DFT results

formula	space group	system	method	result
Sc2GeTe	No. 122	-	HSE06	calculated smallest direct gap 1.024 eV
Tl2GeClBr3	No. 71	-	GAM	energy of formation -0.93 eV/atom
ordered Cs0.5K0.5CaBi	No. 99	-	HSE06	lattice constant a 5.477 Å; lattice constant c 8.762 Å; density 4.234 g/cm³; mean distance to the nearest neighbour 3.444 Å
strontium bismuth selenide Sr3Bi2Se6	No. 166	uniaxially strained by +2.4% along [1-100]	r2SCAN+D3(BJ)	mean transverse strain -0.727 %